Computed values

A15 BeMo₃ | DFT-r2SCAN | volume: 14.0 Å³ per atom